| crystal | symmetry | theory | magnetic moment [μB/atom] |
|---|---|---|---|
| Co8Fe | I4/mmm, #139 | r²SCAN | 1.94 |
| Ba3K2Sb3 | P63/mcm, #193 | r²SCAN+rVV10 | 0.00 |
| ZnSn3O7 | P-1 | HSE | 0.00 |
| Re2W10GeSi | Pmma, #51 | r²SCAN | 0.00 |